{"formula": "NaGaO2", "sg": "Pna21", "case": "(010) surface, 3.6 Å film", "xc": "PBEsol", "computed smallest direct gap [eV]": 2.231}
{"formula": "Al2 As4 B4 P1 Sb1", "sg": "Cm, No. 8", "xc": "HSE06", "volume [Å³/atom]": 16.7}
{"formula": "As1 Ga6 P2 Sb3", "sg": "P1, No. 1", "case": "neutral P vacancy (V_P) (site 2 of 2), 24-atom cell, from the pure elements", "xc": "r2SCAN+SOC", "remark": "doubtful: it includes the strain energy of another functional's geometry", "formation energy [eV]": 3.00}
{"formula": "orthorhombic LaScO₃", "case": "S substitutional on O (S_O) (4-fold site), 1 in 24", "xc": "r²SCAN", "substitution energy [eV]": 3.92}
{"formula": "FeNi5", "sg": "Amm2", "case": "Au substituting for Fe, 1 in 6", "xc": "N12", "remark": "doubtful: it includes the strain energy of another functional's geometry", "substitution energy [eV]": 0.82}
{"formula": "H4MnO2Br2", "sg": "C2/m", "xc": "r²SCAN", "remark": "not the ground state", "largest spin moment on one atom [μB]": 4.529}
{"formula": "C4 Ca2 Fe1 Mn3", "sg": "C2, No. 5", "xc": "PET-OMat-S (machine-learned potential)", "bulk modulus [GPa]": 178}
{"formula": "(100) Cr3 O8 Zn2 surface", "sg": "C2/m, No. 12", "case": "9.5 Å film", "xc": "PBEsol+SOC", "electron affinity [eV]": 5.24}